CrIrRhW (Pmmm); r2SCAN meta-GGA; field gradient's asymmetry (W) 0.58; field gradient's asymmetry (Cr) 0.31
IrMg2RhSn4 (Amm2); r2SCAN meta-GGA; field gradient Vzz (Ir) -3.80 ×10²¹ V/m²; field gradient's asymmetry (Ir) 0.10; quadrupole coupling size (Ir) 75.0 MHz; highest NQR line (Ir) 37.5 MHz
K2La(NO3)5·2H2O (Fdd2); r2SCAN meta-GGA; rms displacement at 298 K (O, a) 0.179 Å; rms displacement at 298 K (O, b) 0.167 Å; rms displacement at 298 K (O, c) 0.178 Å
GaS5ScSr2 (Cmc21), V_Sr defect, Wyckoff site 4a, x = 0, y = 0.12, z = 0; HSE06 hybrid DFT (remark: further charges may be stable); transition level above valence band (+2/0) 0.64 eV
LiBaPO4 (P31c), at 300 K; r2SCAN meta-GGA; four phonon percent of heat carrying phonons scattering 17; tunnelling percent of conductivity 38
Cr2IrRh5 (Amm2), Mössbauer signal from 193Ir nuclei; r2SCAN meta-GGA; quadrupole splitting (Ir) 0.42 mm/s; field gradient Vzz (Ir) 2.62 ×10²¹ V/m²; field gradient's asymmetry (Ir) 0.44
OsTm3 (Pnma), Mössbauer signal from 189Os nuclei; r2SCAN meta-GGA; quadrupole coupling (Os) 9.57 mm/s; field gradient Vzz (Os) 13.4 ×10²¹ V/m²; field gradient's asymmetry (Os) 0.21
Y8PtIn2 (C2/m); r2SCAN meta-GGA; field gradient Vzz (Pt) -7.57 ×10²¹ V/m²; field gradient's asymmetry (Pt) 0.79
IrK2Li2O4 (C2/m); r2SCAN meta-GGA; sizes of spin moments (with spin-orbit coupling, Ir) 0.33 μB; net spin moment (with spin-orbit coupling) 0.69 μB per formula unit
Mg2SSe2Zn (Cmc21); r2SCAN meta-GGA; refractive indices for light polarised (along a) 2.149; refractive indices for light polarised (along b) 2.139; refractive indices for light polarised (along c) 2.166
Br4HgIn2Sn (C2/m); r2SCAN+rVV10; field gradient Vzz (Hg) 7.02 ×10²¹ V/m²; field gradient's asymmetry (Hg) 0.65; quadrupole coupling size (Hg) 65.7 MHz; highest NQR line (Hg) 35.1 MHz
Ir2MnRh (I4/mmm); r2SCAN + SOC; magnetic anisotropy constant -11.0 MJ/m³; magnetic anisotropy energy -3.8 meV per magnetic atom